At the HSE06 level, ordered In0.5Ga0.5P0.5As0.5 in R3m, No. 160 shows a calculated band gap of 1.18 eV.

According to PBEsol, ordered Mg0.5Zn0.5GeO3 in R3, No. 146 has a density of 5.570 g/cm³, a mean distance to the nearest neighbour of 1.903 Å, a lattice constant a of 4.971 Å, a lattice constant c of 13.83 Å and a mean distance from the Ge site to its 6 nearest neighbours of 1.913 Å.

At the AM05 level, CaF2-type CoSi2 (biaxially strained by -3% in the (001) plane) shows a density of states within about 0.2 eV of the Fermi level of 0.339 states/eV per atom, a mean Fermi velocity of 7.337 10⁵ m/s, an energy relative to the unstrained cell of 17.48 meV/atom and a mean in-plane stress, positive in tension of -7.485 GPa.

According to PBE+D3(BJ), NbW2MoSe8 in Pmm2, No. 25 (biaxially strained by -0.75% in the (010) plane) has a volume of 19.8 Å³ per atom.